Simulation summary

Task: estimate the LDA result for polar orthorhombic (Pca21) HfO2 with Lu on 12.5% of the cation sites and compensating vacancies on 3.12% of the O sites (stress-free, one quasi-random Hf28Lu4O62 cell) (remark: not checked against measurements).
Answer: a 5.176 angstrom, unit-cell edge b 5.005 angstrom and c lattice parameter 5.048 angstrom

Task: estimate the RPBE//rev-vdW-DF2 result for surface-mediated loss of the CH3NC(CH3)NCH2 ligand, Ni(CH3NC(CH3)NCH2)* → Ni* + CH3NC(CH3)NCH2*, on Al/Ni-terminated NiAl(110) (remark: this method puts whole depositions too far uphill).
Answer: surface reaction energy ΔE, each adsorbate in its own cell 0.30 eV

Task: estimate the ωB97M-V/SMD//B3LYP-D4 result for the TS3 structure on the Si–O cleavage pathway of Si(OH)3-OSiH3 (a molecular model of SiO2) reacting with HF in water (2 further explicit waters, etchant at 1 mol/L, associative path; at this point: Si-O breaks).
Answer: Wiberg bond index of the Si–O bond to the leaving group 0.25, IAO net charge q(Si) of the central atom 1.94 e and net atomic charge of the leaving O from IAO population analysis -0.86 e

Task: estimate the HSE06 result for a nearest-neighbor V_Zr–V_O pair in ordered Hf0.5Zr0.5O2 (Pc) (polar orthorhombic phase, Hf and Zr in alternate (001) planes, charge -1, spin 1/2, on the O site with 1 Hf and 2 Zr at a mean 2.11 Å, about C1 symmetry, nucleus: Zr with 7 O at 2.07 to 2.27 Å, 3.79 Å from the atom with the most spin) (remark: this charge is never the stable one; the isotropic part lacks core polarization).
Answer: ⁹¹Zr dipolar hyperfine term T (A∥ = a_iso + 2T) -1.26 MHz